Simulation summary

DFT (r2SCAN) run on Ac2CrO8Te (P-1) finished: spacing between the uppermost valence band and the next one of like spin = 0.95 eV
DFT (r2SCAN) run on AgGdSSe (P21) finished: spacing between the uppermost valence band and the next one of like spin = 0.43 eV